r²SCAN gives Co substituting for Al at the Σ3 (111)[1-10] symmetric tilt grain boundary in IrAl with the CsCl structure (substituting on the most open Al site, one solute atom per 0.62 nm²) (remark: not checked against measurements) a solute binding energy relative to a substitutional site in bulk IrAl, negative if bound of 0.40 eV.